{"formula": "3C-SiC", "sg": "F-43m", "case": "interstitial Zn, charge +2", "xc": "DFT (r2SCAN)", "on-site force constant of Zn (in any direction) [eV/Å²]": 21.0}